First-principles data

Within GGA-PBEsol, MgLa2Ni2 (space group P4/mbm) (+1% biaxial strain in the (001) plane) is found to have a mean biaxial stress (tension positive) of 0.677 GPa.